When Na2GeOS2 (Cmc21) is calculated with DFT-r2SCAN, the calculated least direct gap is 3.40 eV.
We ran DFT-HSE06 on C24H34Cl4N2O4Ti (P-1, No. 2) and found that its calculated least direct gap is 2.88 eV and its calculated band gap with spin-orbit coupling is 2.77 eV.
We ran GW (G0W0 from HSE06) on Hg2CdTeSe2 (Cmc21) and found that its calculated least direct gap is 0.58 eV, its quasiparticle weight at valence top is 0.73 and its quasiparticle weight at conduction bottom is 0.75.
When CsTlRuBr6 (P312, No. 149) is calculated with r2SCAN+rVV10, the calculated least direct gap is 0.85 eV and the calculated band gap with spin-orbit coupling is 0.73 eV.